Computed values

| Formula | Symmetry | Method | E_f [eV per atom] |
|---|---|---|---|
| Ti8C4N | R-3m, no. 166 | r²SCAN | -1.0 |
| AlZn3Na2 | R-3m, no. 166 | r²SCAN | 0.0 |
| AgAuF4 | I4/mcm | PBE0 | -1.2 |
| Nb2SrO6 | P21/c, no. 14 | r²SCANh | -3.1 |